Computed values

We ran r²SCAN+rVV10 + harmonic transition-state theory on rescaled r²SCAN geometries and vibrations on H interstitial migration in ZrB₂ in P6/mmm, No. 191 (tunnelling ignored, direction of most rapid transport, along the (001) planes, exposed to 1 bar of H₂ gas, dilute limit assumed, formation of compounds disregarded) (remark: not checked against measurements) and found that its log10 permeability in atoms/(m·s) at 100 °C is -7.7, its log10 permeability in atoms/(m·s) at 400 °C is 4.2 and its log10 permeability in atoms/(m·s) at 800 °C is 9.6.
When the aqueous cleavage of the Al-O bond of Al(OH)2(H2O)-OSi(OH)3 (a cluster model of a silicate of Al) by NH2OH (by its O) (pathway with the entering group first bound to the metal, at 1 M etchant with 3 more explicit waters) is calculated with ωB97M-V/C-PCM//B3LYP-D4 (remark: this method missed its lab check; the metal has fewer neighbors than in many solids, so may react far more easily than its film; the metal may hold too few waters; ωB97M-V's barriers on metals are below measured ones; forms with a further bridge, which can be much lower, were left out), the largest free energy barrier at 25 °C measured from the reactants or any preceding minimum is 61.4 kJ/mol and the log10 of the reaction rate per bond in 1/s from the Eyring equation at 25 °C with 1 M etchant is 2.0.
We ran PBEsol on Sb-for-Si substitution at the (113) twin interface in TiSi₂ with the C54 structure (one solute atom per 0.72 nm², Miller indices for the setting with short a, intermediate b and long c) (remark: not checked against measurements) and found that its segregation energy at the most stable site, relative to a substitutional site in bulk TiSi₂ (negative = favorable segregation) is -0.82 eV.
When a bilayer of WSSe (Se-W-S from the bottom) on MoSSe (S-Mo-Se from the bottom) midway between AbA BcB and AbA CaC stacking (anion positions in capital letters, lowest plane first, strained to remove the lattice mismatch) is calculated with rev-vdW-DF2 (remark: not checked against measurements), the potential step (top vacuum minus bottom vacuum) is 54.0 mV.
When an In atom (neighbours O at 2.13, 2.13, 2.20, 2.21, 2.21 and 2.38 Å; nearest metal Zn at 2.94 Å; 4.74 Å from the defect) at an O vacancy (charge +1; the missing O was bonded to 1 Ga and 2 Zn; nearest metals Ga at 1.8 Å, Zn at 2.0 Å, Zn at 2.4 Å, Zn at 3.5 Å and Zn at 3.7 Å) in amorphous In-Ga-Zn oxide (In:Ga:Zn = 1:1:2) is calculated with HSE06 on r²SCAN geometries (remark: a learned potential made the glass; this form is never the stable one in HSE06), the spin-up minus spin-down s-electron count in the atomic PAW sphere is 0.003 electrons, the spin-up minus spin-down p occupancy of the atom's PAW sphere is 0.003 electrons and the net spin of d character in the atom's projector augmented-wave sphere is 0.001 electrons.
We ran transition-state theory with Eckart tunneling on ωB97M-V//ωB97X-D3(BJ) on the gas-phase reaction SiCl3(CH2CH2CH3) + Si(OH)(NH2)3 → Si(NH2)3(OSiCl2(CH2CH2CH3)) + HCl (second reactant: a molecular model of a silanol on nitride; surface modeled: silicon nitride) (remark: not checked against measurements; part of the path wasn't followed, so the barrier may be higher) and found that its log10 of the high-pressure-limit rate constant (cm³ molecule⁻¹ s⁻¹) at 100 °C is -21.6, its log10 of the high-pressure-limit rate constant (cm³ molecule⁻¹ s⁻¹) at 200 °C is -20.5, its log10 of the high-pressure-limit rate constant (cm³ molecule⁻¹ s⁻¹) at 300 °C is -19.8 and its log10 of the high-pressure-limit rate constant (cm³ molecule⁻¹ s⁻¹) at 400 °C is -19.2.
We ran r²SCAN+rVV10 on the antipolar Pbca polymorph of ZrO₂ co-substituted with gallium (3.12% of metal sites) and scandium (3.12% of metal sites) and compensated by oxygen vacancies (1.56% of oxygen sites) (fully relaxed Zr₃₀GaScO₆₃ supercell, one special quasi-random structure) and found that its crystal volume per cation-sublattice site is 33.53 Å³.
When interstitial H at the full screw dislocation core in Si in Fd3̄m, No. 227 (Burgers vector 1/2⟨110⟩, line along ⟨110⟩, core structure: glide set, reconstructed with a double period, one defect per 15.4 Å of line) is calculated with HSE06 on r²SCAN geometries (remark: not checked against measurements), the equilibrium charge state q at the dislocation core for EF = E_VBM + Eg/2 is 1 e, the equilibrium charge state q in the bulk for EF = E_VBM + Eg/2 is 1 e, the core-site defect level (+1/0) above bulk Ev is 0.59 eV and the bulk defect level (+1/-1) above Ev is 0.81 eV.